Calculated properties

compound  system  method  remark  result
InMe3 adsorbed on fluorinated anatase TiO2(001), with 4.7 terminal F per nm²  intact molecule, surface coverage 0.78 nm^-2  ωB97M-V//r²SCAN+rVV10  not checked against measurements; the real surface's reconstruction is left out; a bond of the surface opens  energy of adsorption, negative when adsorption is favorable -1.08 eV
bare α-Al2O3(1-102)  ordered monolayer of the carboxylic acid C5H10O2 (R-COOH → RCOO* + H*, R = butyl, H* on a surface anion)  r²SCAN+rVV10 on rev-vdW-DF2 geometries  this kind of calculation missed its lab check  grafting density σ with the lower energy per molecule (tested at 2.74 and 4.11) 4.11 molecules/nm²
In-Ga-Zn oxide (amorphous, 2:3:1 metal atomic ratio)  Ga atom (bonded to 4 O; 2.51 Å from the defect) at interstitial H (charge -1; as H on metal; nearest metals Ga at 1.7 Å, Zn at 1.7 Å, Ga at 2.5 Å, In at 3.5 Å and In at 3.6 Å)  LAK on r²SCAN geometries  such values missed their lab check; a learned potential made the glass; usually not the lowest form at this charge; includes a lasting rearrangement of the glass  NQCC C_Q for Ga-71 -22.8 MHz
loss of one H atom from adsorbed CH3CHCHC to the surface, forming CH3CCHC* and H*, on Al-terminated Ni2Al3(10-11)  -  rev-vdW-DF2  not checked against measurements  reaction energy for separately adsorbed reactants and products -0.08 eV
a Ge dangling bond (backed by two Ge and one O) with added H near the interface of GeO2 on Ge(001)  0.8 Å into the Ge from interface 1  HISS  one site in one model; a lower structure may be missing; not checked against measurements  H binding energy at fixed charge state q = 0 (free-atom reference, positive = bound) 3.07 eV; Eb vs. free H atom (EF = EV of Ge, positive if bound) 3.00 eV; binding energy relative to an isolated H atom with the Fermi level at Ge midgap (positive = bound) 3.07 eV; E_bind (isolated H atom reference, EF = E_CBM(Ge), > 0 if bound) 2.66 eV
reaction Rh(C2H4)2(acac)* → Rh(C2H4)2* + acac* on Rh(111) precovered with 5.1 C2H5 per nm²  1.57 nm² cell, acac: acetylacetonate  RPBE//rev-vdW-DF2  DFT didn't follow the whole path; it binds differently on the clean surface  transition-state energy relative to that on the clean surface, both referenced to the gas phase 3.57 eV
cubic Sc2O3  interstitial cobalt atom (Co_{i})  DD-RSH-CAM  a lower state may be missing; less sure for a partly filled d or f shell; a charge may not be stable; the host's gap may be too wide; this method missed its lab check  (+1/0) donor level above the valence band 6.74 eV; (+1/0) donor level below the conduction band 0.54 eV; (0/-1) acceptor level above the valence band 6.97 eV; (0/-1) acceptor level below the conduction band 0.31 eV; (-1/-2) double acceptor level above the valence band 7.02 eV; (-1/-2) double acceptor level below the conduction band 0.26 eV
amorphous InZnO_x (In/Zn = 2/1)  O atom (bonded to 1 In and 3 Zn; 3.31 Å from the defect) at an O vacancy (charge +2; the missing O was bonded to 2 In and 1 Zn; nearest metals Zn at 1.5 Å, In at 2.1 Å, Zn at 2.7 Å, In at 2.9 Å and Zn at 3.1 Å)  LAK on r²SCAN geometries  such values missed their lab check; a learned potential made the glass  oxygen-17 quadrupolar coupling C_Q 2.07 MHz